SnAs2Se4, atomically thin sheet, on the lattice of SnSc2Se4 by HSE -> theoretical band-gap energy 0.45 eV